Computed values

rhombohedral NbSe₂ in R-3m, nanosheet, 1 layer thick by optB88-vdW → formation energy -0.7 eV/atom
tetragonal LiFeP in P4/nmm, neutral missing P atom, vs. pure elements, 24 atoms/cell by LDA (remark: doubtful: it includes the strain energy of another functional's geometry) → formation energy 4.8 eV
CdHgZnS3 in Imm2, (010) surface, 5.9 Å film by LDA → surface energy 0.5 J/m2
awaruite (Ni₃Fe), (111) surface plane, d_slab = 8.1 Å by GGA-PBEsol → surface energy 2.4 J/m2
rhombohedral CoAg in R-3m, Cd dopant on an Ag site, on 1 of 16 sublattice sites by GGA-PBEsol → density of states within about 0.4 eV of the Fermi level 1.125 states/eV per atom, spin polarisation near the Fermi level -72.22 %, net spin moment of the cell 26.64 μB, largest spin moment on one atom 1.779 μB
tetragonal RbAuO in I4/mmm, (110) surface plane, d_slab = 7.0 Å by LDA → electron affinity 1.7 eV
trigonal Cd₂SSe in P3m1, (11-20) surface plane, d_slab = 8.6 Å by GGA-PBE → electron affinity 4.3 eV
hcp Pt in P63/mmc, (11-20) surface, 8.3 Å film by revPBE (remark: doubtful: it includes the strain energy of another functional's geometry) → surface energy 1.7 J/m2 [experiment: Pt (Fm-3m): mean surface energy = 2.28 J/m² (polycrystal)]
zincblende InSb, (110) surface plane, d_slab = 13.8 Å by GGA-PBEsol → surface energy 0.4 J/m2
tetragonal HfZr₂N₃ in I4/mmm, (001) surface plane, d_slab = 20.6 Å by rev-vdW-DF2 → density of states within about 0.2 eV of the Fermi level 0.340 states/eV per atom
rhombohedral RuCuAl₄ in R-3m, neutral antisite Cu on the Ru sublattice, vs. pure elements, 24 atoms/cell by BLYP (remark: doubtful: it includes the strain energy of another functional's geometry) → formation energy 0.5 eV
rhombohedral PbSnSe₂ in R-3m, (11-20) surface plane, d_slab = 4.3 Å by GGA-PBE (remark: doubtful: it includes the strain energy of another functional's geometry) → surface energy 0.2 J/m2
monoclinic SnGe₃Si₂N₈ in Pm, neutral missing N atom (site 2 of 8), vs. pure elements, 28 atoms/cell by optB88-vdW (remark: doubtful: it includes the strain energy of another functional's geometry) → formation energy 1.8 eV
A15 Nb₃Pt, Zr dopant on a Nb site, on 1 of 24 sublattice sites by GGA-PBEsol → substitution energy -0.3 eV
MgPbS2 in Pmmn, (010) surface, 8.5 Å film by r²SCAN → ionization potential 4.7 eV
wurtzite ZnO, (10-10) surface plane, d_slab = 8.4 Å by HSE06@PBE → calculated band gap 2.7 eV [experiment: bulk ZnO (adamantine, P63mc): band gap = 3.3 eV (300 K)]
spinel CdCr2S4 in Fd-3m, neutral Cr-on-Cd antisite, 28-atom cell by PBEsol0 (remark: doubtful) → calculated widest gap near the Fermi level 1.779 eV [experiment: undoped CdCr2S4 (spinel, Fd-3m): optical gap = 1.6 eV (300 K, approximate)]
orthorhombic GeSc₂SeTe₃ in Imm2, (100) surface plane, d_slab = 11.4 Å by PW91 → electron affinity 4.2 eV
Ge2SSe in P21/m by GGA-PBE → hole mass (harmonic mean over directions) 0.470 m_e
Si3C in R3m, (11-20) surface, 3.4 Å film by GGA-PBE → electron affinity 4.2 eV
trigonal TaMoSSe₃ in P3m1, neutral missing Mo atom, vs. pure elements, 24 atoms/cell by PET-MAD-S 1.6 (machine-learned potential) (remark: doubtful: it includes the strain energy of another functional's geometry) → formation energy 5.3 eV
anatase TiO₂ in I4₁/amd by GGA-PBEsol → lattice constant a 3.773 Å, lattice constant c 9.552 Å [experiment: a = 3.786 Å (anatase, 298 K)]
Sn3CGe2 in P3m1, (11-20) surface, 6.1 Å film by GGA-PBEsol → surface energy 0.4 J/m2
orthorhombic tridymite (SiO2) in C2221, B substituting for Si, 1 in 12 by GGA-PBEsol → lattice constant a 4.952 Å, lattice constant b 8.677 Å, lattice constant c 8.298 Å, mean distance from the doped site to its 4 nearest neighbours 1.453 Å, change in volume per atom -2.849 %